{"compound": "trigonal LiMg", "space_group": "P-3m1", "system": "superlattice with a 2 + 2 repeat", "method": "PBEsol", "remark": "doubtful", "average nearest-neighbor distance ⟨d_NN⟩ [Å]": 3.075, "mean bond length at the Li site for 12-fold coordination [Å]": 3.097}
{"compound": "CdF2", "system": "nanosheet, parallel-stacked bilayer, F on top of Cd", "method": "PBE+D3(BJ)", "average nearest-neighbor distance ⟨d_NN⟩ [Å]": 2.286, "center-to-center interlayer distance [Å]": 3.536}
{"compound": "ordered In0.5Ga0.5O", "system": "nanosheet, 2L, θ = 180°, O atop In", "method": "PBE+D3(BJ)", "average nearest-neighbor distance ⟨d_NN⟩ [Å]": 2.046}